DFT results

1. NiSe [P-3m1], sheet, 4 layers: LDA density of states within about 0.2 eV of the Fermi level 0.860 states/eV per atom
2. Co3Ni [R-3m], (11-20) face, 4.9 Å film: r²SCAN density of states within about 0.2 eV of the Fermi level 0.859 states/eV per atom, spin polarisation near the Fermi level -63.12 %, largest spin moment on one atom 2.063 μB
3. Ag2Au8Sc, (100) slab, about 14 Å thick (on the ordered crystal's own axes), with Zn for the outermost Ag: HSE06 density of states within about 0.2 eV of the Fermi level 0.227 states/eV per atom
4. C2SeSnTi4 [P-6m2], (11-20) face, 8.0 Å film: r²SCAN density of states within about 0.2 eV of the Fermi level 0.482 states/eV per atom
5. Ag2Al4CuIr [P3m1]: GGA-PBEsol density of states within about 0.2 eV of the Fermi level 0.234 states/eV per atom, shear modulus (Hill average) 40.39 GPa, Young's modulus (Hill average) 110.0 GPa, elastic constant C11 203.8 GPa, elastic constant C12 113.2 GPa, elastic constant C13 90.40 GPa
6. HfZrBiSb [P-3m1]: GGA-PBEsol density of states within about 0.2 eV of the Fermi level 0.331 states/eV per atom, shear modulus (Hill average) 43.12 GPa, Young's modulus (Hill average) 112.8 GPa, elastic constant C11 126.2 GPa, elastic constant C12 77.60 GPa, elastic constant C13 85.00 GPa
7. Pd8Rh [I4/mmm]: r2SCAN+SOC density of states within about 0.2 eV of the Fermi level 2.023 states/eV per atom
8. Ba2Pt6AlP [R-3m]: GGA-PBEsol density of states within about 0.2 eV of the Fermi level 0.437 states/eV per atom, shear modulus (Hill average) 33.08 GPa, Young's modulus (Hill average) 91.05 GPa, elastic constant C11 184.4 GPa, elastic constant C12 91.35 GPa, elastic constant C13 100.4 GPa